MgO (space group Fm-3m), Al on Mg's site next to Ga on Mg's site, charge 0, atom: Al with 6 O at 1.93 to 2.00 Å, part of the defect | r²SCAN ΔSCF (remark: such values missed their lab check, which had only other elements) | Al 2p BE shift referenced to the aluminum-on-magnesium defect with charge +1 -0.48 eV | initial-state Al 2p binding-energy shift with respect to the Al_Mg defect with charge +1 -0.43 eV | core-hole screening contribution to the Al 2p binding-energy shift with respect to substitutional Al_Mg with charge +1 -0.05 eV
Al0.25Ga0.75N(0001)–Al2O3 interface structure, Al atom (bonded to 4 O at 1.74 to 1.85 Å; 3.3 Å from the defect's centre; 4.8 Å into the amorphous Al2O3 from the interface at the Ga face (0001) of Al0.25Ga0.75N) at interstitial H (charge +1; 4.9 Å into the amorphous Al2O3 from the interface at the N face (000-1) of Al0.25Ga0.75N) in a stack | HSE06 ΔSCF (remark: atoms' shifts narrowly missed their lab check; one small model of the interface; the glass has partly ordered; the frozen core made Al's shifts 12% off in test molecules; includes this model's interface dipole) | Al 2p BE shift (reference: mean line position inside defect-free Al0.25Ga0.75N) 2.00 eV
amorphous Al2O3 sandwiched between Mo(110) electrodes with 6.2 additional O atoms/nm², Al atom (bonded to 4 O at 1.77 to 1.88 Å; 2.6 Å from the defect's centre; 2.5 Å into the amorphous Al2O3 from the electrode's outer plane) at H on O's site (1.0 Å outside the electrode's outer plane) in a stack | LAK ΔSCF on r²SCAN geometries (remark: atoms' shifts narrowly missed their lab check; one small model of the interface; the stack has a lower, rebuilt form; the shift's zero is unsure by a few tenths of an eV; the frozen core made Al's shifts 12% off in test molecules) | Al 2p core-level shift relative to the mean binding energy 3 to 5.5 Å from the metal in defect-free amorphous Al2O3 -1.02 eV
sapphire (alumina), defect pair of an oxygen vacancy defect and a substitutional lanthanum impurity at the aluminum site (Vac_O–La_Al), charge +2, atom: Al with 5 O at 1.75 to 1.94 Å, 2.2 Å from the defect | PBEsol ΔSCF on r²SCAN geometries (remark: such values missed their lab check, which had only other elements) | ΔE_B(Al 2p) relative to the perfect crystal 0.84 eV
amorphous Al2O3 on amorphous SiO2, Al atom (bonded to 1 H at 1.68 Å and 4 O at 1.78 to 1.96 Å; bonded to the added H; 1.6 Å into the amorphous Al2O3 from the interface) at interstitial H (charge -1; 2.2 Å into the amorphous Al2O3 from the interface) in a stack | HSE06 ΔSCF (remark: atoms' shifts narrowly missed their lab check; one small model of the interface; includes a wider rearrangement of the stack; the frozen core made Al's shifts 12% off in test molecules) | ΔE_B(Al 2p) relative to the same atom in the defect-free system -0.80 eV
Al2O3 on InGa3Zn2O8 (both amorphous), Al atom (bonded to 4 O at 1.73 to 1.80 Å; 3.3 Å from the defect's centre; 2.2 Å into the amorphous Al2O3 from the interface) at an O vacancy (charge 0; 1.2 Å into the amorphous Al2O3 from the interface) in a stack | r²SCAN ΔSCF on HSE06 geometries (remark: atoms' shifts narrowly missed their lab check; one small model of the interface; includes a wider rearrangement of the stack; atoms move off their sites; the frozen core made Al's shifts 12% off in test molecules) | aluminum 2p binding energy minus its average over the interior of the amorphous Al2O3 lacking the defect -0.32 eV
GaN(0001)–Al2O3 interface structure, Al atom (bonded to 4 O at 1.73 to 1.83 Å; 2.3 Å from the defect's centre; 2.1 Å into the amorphous Al2O3 from the interface at the Ga face (0001) of GaN) at an O vacancy with added 2 H (charge +4; 1.7 Å into the amorphous Al2O3 from the interface at the Ga face (0001) of GaN) in a stack | HSE06 ΔSCF (remark: atoms' shifts narrowly missed their lab check; one small model of the interface; the glass has partly ordered; includes a wider rearrangement of the stack; the passivant doesn't stay bonded at the defect; the frozen core made Al's shifts 12% off in test molecules) | ΔE_B(Al 2p) relative to the same atom in the defect-free system 2.22 eV
β-gallium oxide, defect pair of a lithium interstitial and a substitutional aluminum impurity at the gallium site (Li_i–Al_Ga), charge +1, on the Ga site with 6 O at 1.94 to 2.07 Å, atom: Al with 6 O at 1.87 to 1.99 Å, part of the defect | PBEsol ΔSCF on r²SCAN geometries (remark: such values missed their lab check, which had only other elements) | Al 2p BE shift referenced to the aluminum-on-gallium defect with charge 0 0.39 eV
rhombohedral LaAlO3 (space group R-3c), F on O's site next to N on O's site, charge 0, atom: Al with 4 O at 1.83 to 1.90 Å, 1 N at 1.88 Å and 1 F at 2.08 Å, 1.9 Å from the defect | r²SCAN ΔSCF (remark: such values missed their lab check, which had only other elements) | ΔE_B(Al 2p) relative to the perfect crystal -0.23 eV | Al 2p BE shift due to initial-state effects, relative to the perfect lattice -0.14 eV | final-state contribution to the Al 2p core-level shift relative to the perfect crystal -0.09 eV
Al2O3 on 4H-SiC(0001), Al atom (bonded to 2 O at 1.74 to 1.78 Å and 1 C at 1.90 Å; 2.9 Å from the defect's centre; 0.4 Å into the amorphous Al2O3 from the interface at the C face (000-1) of 4H-SiC) at an O vacancy (charge +2; 1.8 Å into the amorphous Al2O3 from the interface at the C face (000-1) of 4H-SiC) in a stack | HSE06 ΔSCF (remark: atoms' shifts narrowly missed their lab check; one small model of the interface; includes a wider rearrangement of the stack; atoms move off their sites; the frozen core made Al's shifts 12% off in test molecules) | aluminum 2p binding energy minus its average over the interior of the amorphous Al2O3 lacking the defect 0.20 eV
cubic Y2O3 (space group Ia-3), Al on Y's site next to Ge on Y's site, charge -1, on the Y site with 6 O at 2.25 to 2.33 Å and the Y site with 6 O at 2.28 Å, atom: Al with 4 O at 1.80 to 1.89 Å, part of the defect | r²SCAN ΔSCF (remark: such values missed their lab check, which had only other elements) | Al 2p BE shift referenced to the aluminum-on-yttrium defect with charge 0 -0.63 eV | initial-state Al 2p binding-energy shift with respect to the Al_Y defect with charge 0 -0.65 eV | core-hole screening contribution to the Al 2p binding-energy shift with respect to substitutional Al_Y with charge 0 0.02 eV
C-type scandium oxide, defect pair of an oxygen vacancy defect and a substitutional aluminum impurity at the scandium site (Vac_O–Al_Sc), charge +2, on the Sc site with 6 O at 2.08 to 2.16 Å, atom: Al with 5 O at 1.82 to 1.95 Å, part of the defect | PBEsol ΔSCF on r²SCAN geometries (remark: such values missed their lab check, which had only other elements) | Al 2p BE shift referenced to the aluminum-on-scandium defect with charge 0 0.44 eV
amorphous HfO2 on amorphous Al2O3, Al atom (bonded to 4 O at 1.70 to 1.84 Å; 2.6 Å from the defect's centre; 4.4 Å into the amorphous Al2O3 from the interface) at an O vacancy (charge +2; 5.1 Å into the amorphous Al2O3 from the interface) in a stack | HSE06 ΔSCF (remark: atoms' shifts narrowly missed their lab check; one small model of the interface; includes a wider rearrangement of the stack; the frozen core made Al's shifts 12% off in test molecules) | ΔE_B(Al 2p) relative to the same atom in the defect-free system 1.57 eV
aluminum nitride, defect pair of a nitrogen vacancy defect and a substitutional zinc impurity at the aluminum site (Vac_N–Zn_Al), charge +2, atom: Al with 4 N at 1.82 to 2.22 Å and 1 Al at 2.64 Å, 2.6 Å from the defect | PBEsol ΔSCF on r²SCAN geometries (remark: such values missed their lab check, which had only other elements) | ΔE_B(Al 2p) relative to the perfect crystal 1.35 eV
amorphous Al2O3 layer on beta-Ga2O3(-201), Al atom (bonded to 5 O at 1.77 to 1.91 Å; 1.7 Å from the defect's centre; 4.1 Å into the amorphous Al2O3 from the interface) at an O vacancy (charge +2; 2.6 Å into the amorphous Al2O3 from the interface) in a stack | PBEsol ΔSCF on HSE06 geometries (remark: atoms' shifts narrowly missed their lab check; one small model of the interface; the glass has partly ordered; includes a wider rearrangement of the stack; the frozen core made Al's shifts 12% off in test molecules) | aluminum 2p binding energy minus its average over the interior of the amorphous Al2O3 lacking the defect 0.81 eV | initial-state part of ΔE_B(Al 2p) w.r.t. the mean E_B of interior sites in amorphous Al2O3 with the defect absent 0.83 eV | ΔBE(Al 2p), final-state component, w.r.t. avg. BE inside defect-free a-Al2O3 -0.02 eV
polar-oriented Al0.25Ga0.75N with Si3N4 overlayers, Al atom (bonded to 1 H at 1.76 Å and 4 N at 1.94 to 1.99 Å; bonded to the added H; 4.0 Å into the Al0.25Ga0.75N from the interface at the N face (000-1) of Al0.25Ga0.75N) at interstitial H (charge -1; 4.6 Å into the Al0.25Ga0.75N from the interface at the N face (000-1) of Al0.25Ga0.75N) in a stack | r²SCAN ΔSCF on HSE06 geometries (remark: atoms' shifts narrowly missed their lab check; one small model of the interface; the frozen core made Al's shifts 12% off in test molecules) | Al 2p BE shift (reference: mean line position inside defect-free Al0.25Ga0.75N) -0.48 eV
amorphous Al2O3 sandwiched between W(110) electrodes with 6.2 additional O atoms/nm², Al atom (bonded to 6 O at 1.76 to 2.17 Å; bonded to the added O; 3.6 Å into the amorphous Al2O3 from the electrode's outer plane) at interstitial O (1.4 Å outside the electrode's outer plane) in a stack | r²SCAN ΔSCF (remark: atoms' shifts narrowly missed their lab check; one small model of the interface; the stack has a lower, rebuilt form; the shift's zero is unsure by a few tenths of an eV; the frozen core made Al's shifts 12% off in test molecules) | Al 2p core-level shift relative to the mean binding energy 3 to 5.5 Å from the metal in defect-free amorphous Al2O3 -0.24 eV
SiO2 on the polar faces of Al0.25Ga0.75N, Al atom (bonded to 1 O at 1.81 Å and 3 N at 1.90 to 1.93 Å; bonded to the added O; 1.3 Å into the Al0.25Ga0.75N from the interface at the N face (000-1) of Al0.25Ga0.75N) at an N dangling bond (backed by two Al and one Ga) with O in place of the N (charge 0; 1.0 Å into the Al0.25Ga0.75N from the interface at the N face (000-1) of Al0.25Ga0.75N) in a stack | r²SCAN ΔSCF on HSE06 geometries (remark: atoms' shifts narrowly missed their lab check; one small model of the interface; the frozen core made Al's shifts 12% off in test molecules) | Al 2p BE shift (reference: mean line position inside defect-free Al0.25Ga0.75N) 0.77 eV
cubic zinc sulfide, defect pair of a substitutional sodium impurity at the zinc site and a substitutional aluminum impurity at the zinc site (Na_Zn–Al_Zn), charge 0, atom: Al with 4 S at 2.22 to 2.29 Å, part of the defect | HSE06 ΔSCF on r²SCAN geometries (remark: such values missed their lab check, which had only other elements) | Al 2p BE shift referenced to the aluminum-on-zinc defect with charge +1 -0.47 eV
ordered Hf0.5Zr0.5O2 (space group Pc, No. 7), defect pair of a substitutional titanium impurity at the hafnium site and a substitutional aluminum impurity at the hafnium site (Ti_Hf–Al_Hf), polar orthorhombic phase, Hf and Zr in alternate (001) planes, charge -1, atom: Al with 6 O at 1.89 to 2.15 Å, part of the defect | PBEsol ΔSCF on r²SCAN geometries (remark: such values missed their lab check, which had only other elements) | Al 2p BE shift referenced to the aluminum-on-hafnium defect with charge -1 -0.12 eV
TiN(001)/a-Al2O3/TiN(001) stack with 5.2 extra O atoms per nm², Al atom (bonded to 4 O at 1.70 to 1.79 Å; bonded to the added O; 2.8 Å into the amorphous Al2O3 from the electrode's outer plane) at interstitial O (1.7 Å into the amorphous Al2O3 from the electrode's outer plane) in a stack | PBEsol ΔSCF on r²SCAN geometries (remark: atoms' shifts narrowly missed their lab check; one small model of the interface; the stack has a lower, rebuilt form; includes a wider rearrangement of the stack; atoms move off their sites; the frozen core made Al's shifts 12% off in test molecules) | ΔE_B(Al 2p) relative to the same atom in the defect-free system -0.85 eV | Al 2p ΔBE, initial-state part (with defect minus without, same atom) -0.76 eV | final-state component of the Al 2p CLS vs. the same atom in the defect-free cell -0.09 eV
amorphous Al2O3 on amorphous In3GaZn2O8, Al atom (bonded to 3 O at 1.81 to 1.84 Å and 1 Al at 2.77 Å; 1.5 Å from the defect's centre; 2.0 Å into the amorphous Al2O3 from the interface) at an O vacancy (charge 0; 2.1 Å into the amorphous Al2O3 from the interface) in a stack | HSE06 ΔSCF (remark: atoms' shifts narrowly missed their lab check; one small model of the interface; the frozen core made Al's shifts 12% off in test molecules) | aluminum 2p binding energy minus its average over the interior of the amorphous Al2O3 lacking the defect -0.78 eV
Al2O3 on Si(001), Al atom (bonded to 4 O at 1.77 to 1.87 Å and 1 P at 2.64 Å; bonded to the added P; 1.5 Å into the amorphous Al2O3 from the interface) at a Si dangling bond (backed by two Si and one O) with P in place of the Si (charge -2; 0.5 Å into the Si from the interface) in a stack | r²SCAN ΔSCF on HSE06 geometries (remark: atoms' shifts narrowly missed their lab check; one small model of the interface; includes a wider rearrangement of the stack; the defect has rebonded away from its first site; the frozen core made Al's shifts 12% off in test molecules) | aluminum 2p binding energy minus its average over the interior of the amorphous Al2O3 lacking the defect -2.12 eV
amorphous Al2O3 on amorphous InGaZn4O7, Al atom (bonded to 3 O at 1.77 to 1.79 Å and 1 N at 1.78 Å; bonded to the added N; 5.1 Å into the amorphous Al2O3 from the interface) at an O vacancy with added N (charge -1; 5.3 Å into the amorphous Al2O3 from the interface) in a stack | r²SCAN ΔSCF on HSE06 geometries (remark: atoms' shifts narrowly missed their lab check; one small model of the interface; the frozen core made Al's shifts 12% off in test molecules) | ΔE_B(Al 2p) relative to the same atom in the defect-free system -1.31 eV
monoclinic ZrO2 (space group P21/c), Al on Zr's site next to C on O's site, charge +3, on the O site with 3 Zr at 2.05 to 2.16 Å, atom: Al with 4 O at 1.81 to 1.91 Å and 1 C at 1.94 Å, part of the defect | r²SCAN ΔSCF (remark: such values missed their lab check, which had only other elements) | Al 2p BE shift referenced to the aluminum-on-zirconium defect with charge -1 -0.11 eV | initial-state Al 2p binding-energy shift with respect to the Al_Zr defect with charge -1 -0.06 eV | core-hole screening contribution to the Al 2p binding-energy shift with respect to substitutional Al_Zr with charge -1 -0.05 eV
Al2O3 on InGaZnO4 (both amorphous), Al atom (bonded to 4 O at 1.76 to 2.19 Å and 1 S at 2.16 Å; bonded to the added S; 3.1 Å into the amorphous Al2O3 from the interface) at an O vacancy with added S (charge 0; 5.3 Å into the amorphous Al2O3 from the interface) in a stack | r²SCAN ΔSCF on HSE06 geometries (remark: atoms' shifts narrowly missed their lab check; one small model of the interface; the frozen core made Al's shifts 12% off in test molecules) | aluminum 2p binding energy minus its average over the interior of the amorphous Al2O3 lacking the defect -0.16 eV
cubic diamond (carbon), defect pair of a substitutional aluminum impurity and a substitutional aluminum impurity (Al_C–Al_C), charge 0, atom: Al with 9 C at 1.77 to 2.15 Å and 1 Al at 2.21 Å, part of the defect | PBEsol ΔSCF on r²SCAN geometries (remark: such values missed their lab check, which had only other elements; one k-point can split like atoms by about 0.3 eV) | Al 2p BE shift referenced to the aluminum-on-carbon defect with charge -1 4.11 eV
ZrO2 on Al2O3 (both amorphous), Al atom (bonded to 3 O at 1.81 to 1.82 Å and 1 Zr at 2.89 Å; 1.6 Å from the defect's centre; 1.2 Å into the amorphous Al2O3 from the interface) at an O vacancy (charge 0; 0.5 Å into the amorphous Al2O3 from the interface) in a stack | r²SCAN ΔSCF on HSE06 geometries (remark: atoms' shifts narrowly missed their lab check; one small model of the interface; the frozen core made Al's shifts 12% off in test molecules) | ΔE_B(Al 2p) relative to the same atom in the defect-free system -1.23 eV
a-Al2O3/1L-MoS2 heterostructure, Al atom (bonded to 4 O at 1.71 to 1.86 Å; 1.7 Å from the defect's centre; 1.9 Å into the amorphous Al2O3 from the interface) at an O dangling bond (backed by two Al) (charge -1; 1.6 Å into the amorphous Al2O3 from the interface) in a stack | PBEsol ΔSCF on HSE06+D3(BJ) geometries (remark: atoms' shifts narrowly missed their lab check; one small model of the interface; the frozen core made Al's shifts 12% off in test molecules) | aluminum 2p binding energy minus its average over the interior of the amorphous Al2O3 lacking the defect -1.52 eV | initial-state part of ΔE_B(Al 2p) w.r.t. the mean E_B of interior sites in amorphous Al2O3 with the defect absent -1.43 eV | ΔBE(Al 2p), final-state component, w.r.t. avg. BE inside defect-free a-Al2O3 -0.09 eV